Calculated properties

An isolated 1.48 nm thick (110) slab of IrAl (space group Pm-3m, #221) (7 ML thick) was studied in PBEsol on rescaled r²SCAN geometries, where its density of states at the Fermi level equals 0.263 states/(eV atom). Within PBEsol on rescaled r²SCAN geometries, a free-standing 0.71 nm thick (10-10) film of Os (space group P63/mmc) (6 atomic layers, both faces Os-terminated and cut 0.79 Å above the next layer) (remark: functionals differ widely on its moments) is found to have a density of states at the Fermi level of 1.36 states/(eV atom). A random distribution of titanium vacancies in titanium monosilicide (space group Pnma, #62) (defect-to-lattice-site ratio 3.1:100, corresponding to 6% of the titanium positions) was studied in PBEsol, where its density of states at the Fermi level equals 0.48 states/(eV atom). A freestanding NW (wire axis ∥ [100], D = 1.06 nm) of moly disilicide (space group I4/mmm, #139) (21-atom Mo7Si14 repeat unit) was studied in PBEsol + non-self-consistent spin-orbit coupling on rescaled r²SCAN geometries (remark: functionals differ widely on its moments; its moments gain little, and may vanish with more k-points), where its density of states at the Fermi level equals 0.484 states/(eV atom).